Calculated properties

We ran r2SCAN-D4//ωB97X-D3(BJ) on the pre-reaction complex of the gas-phase protolysis SnCl₄ + (CH₃)₃CNH₂ → Sn((CH₃)₃CNH)Cl₃ + HCl (singlet) (remark: not checked against measurements) and found that its enthalpy at 298 K with respect to the infinitely separated reactants is -67.5 kJ/mol.
When CHC on Al/Ru-terminated RuAl(110) is calculated with optB88-vdW//rev-vdW-DF2 (remark: the same calculation in rev-vdW-DF2 missed its lab check), the formation energy with CH₄(g) and H₂(g) as reference states is 2.33 eV.
When a shorted capacitor of tetragonal (P4mm) PbZr0.5Ti0.5O3 (001) between Cr(001) electrodes (16 cation planes thick, ending in (Zr,Ti)O2 below and PbO above, ordered alloy, bcc Cr strained to fit the film, abrupt single-domain model, polarized away from the top interface, planes counted from the interface that the polarization points away from) is calculated with r2SCAN+rVV10 (remark: not checked against measurements), the local density of states at the Fermi energy in cation plane 7 is 0.0013 per eV per cation, the local density of states at the Fermi energy in cation plane 8 is 0.017 per eV per cation, the local density of states at the Fermi energy in cation plane 9 is 0.0011 per eV per cation, the local density of states at the Fermi energy in cation plane 10 is 0.033 per eV per cation, the local density of states at the Fermi energy in cation plane 11 is 0.0017 per eV per cation and the local density of states at the Fermi energy in cation plane 12 is 0.053 per eV per cation.
We ran LAK on r2SCAN geometries on GaP (F-43m) with Mg on 6.25% of the Ga sites (1.5×10²¹ cm⁻³) (periodic array of neutral dopants, at the undoped r2SCAN lattice, no spin-orbit coupling) (remark: the same calculation in HSE06 missed its lab check) and found that its calculated bandgap shift of the undoped host with the same number of holes and a uniform compensating background is 0.042 eV, its hole optical effective mass (undoped host, same hole concentration, jellium background) is 0.514 m₀ and its unscreened plasma frequency ħω_p (undoped host, same hole density, compensating jellium) is 2.03 eV.